DFT results

compound  symmetry  functional  offset of the first spectral maximum above the first inflection [eV]
IrP3O9  Cc  r2SCAN meta-GGA  0.5